substrate-free HfO<sub>2</sub> film with a thickness of 8 cation layers, cut parallel to the (011) plane of the polar Pca21 crystal, polar axis c, with 1 × (O²⁻ added on the positive face and O²⁻ taken off on the negative face) per 37 Å² cell / r2SCAN+rVV10 (remark: not checked against measurements; it may have no barrier to the lower form; only metastable) / effective coordination number CN_eff for cation plane 1, starting from the surface with positive polarization charge: 4.3 / effective coordination number CN_eff for cation plane 2, starting from the surface with positive polarization charge: 6.1 / effective coordination number CN_eff for cation plane 3, starting from the surface with positive polarization charge: 7.1 / effective coordination number CN_eff for cation plane 4, starting from the surface with positive polarization charge: 7.1 / effective coordination number CN_eff for cation plane 5, starting from the surface with positive polarization charge: 7.0 / effective coordination number CN_eff for cation plane 6, starting from the surface with positive polarization charge: 6.3